Computed values

[HSE06 hybrid DFT] BaAg2Si2 (I4/mmm), (110)-plane biaxial strain: -1%: lowest ω_opt(Γ) (< 0 if imaginary) = 71.17 cm⁻¹
[DFT (PBEsol)] SrGeAs2O8 (C2/m): calculated electronic band gap = 2.88 eV
[r2SCAN meta-GGA] Ga3AlN2P2 (Cm), +1.5% uniaxial strain along [010]: lowest ω_opt(Γ) (< 0 if imaginary) = 89.05 cm⁻¹
[PET-OMAD-S (machine-learned potential)] CsNbOBrCl3 (P1): GH = 6.50 GPa, Young's modulus E in the Hill approximation = 15.71 GPa, polycrystalline Poisson's ratio ν (Hill average) = 0.208, aggregate compressional wave velocity VP = 2.224 km/s, transverse sound velocity vt of the polycrystalline aggregate = 1.350 km/s, Debye characteristic temperature from elastic data = 145.4 K
[TASK] Mg3CdO4 (R-3m): conduction-band effective mass = 0.52 m_0
[HSE03] InAl4Sb5 (I-4m2), (001)-plane biaxial strain: -0.8%: calculated minimum vertical band gap = 1.536 eV
[MGGAC] Sn2Pb2S2TeSe (Pm), +2.4% axial strain in the [100] direction: calculated electronic band gap = 0.93 eV
[r2SCAN meta-GGA] Cd2Be2S3Se (R3m), -0.5% axial strain in the [1-100] direction: static relative permittivity = 9.1
[HSE06+BSE] GaAl3N4 (P-43m), +1.5% biaxial strain in (111), no Poisson relaxation: RI at 589 nm (incl. excitons) = 2.288
[HSE06+D3] Al4S4IClBr2 (P1): highest Gamma-point phonon wavenumber of the calculated cell = 562.5 cm⁻¹, energy relative to the composition-weighted average of Al2S2ClBr and Al2S2IBr in their Cm forms = -2.591 meV/atom
[r2SCAN meta-GGA] CaSr3Zn2 (P4mm), in the BaSr3Zn2 lattice: ρλ along the c-axis = 23.08 10⁻¹⁶ Ω m²
[DFT (PBEsol)] SnGe3C2 (P3m1), at 5 GPa (remark: without LO-TO splitting): highest phonon wavenumber at q = 0 (without LO–TO splitting) = 667 cm⁻¹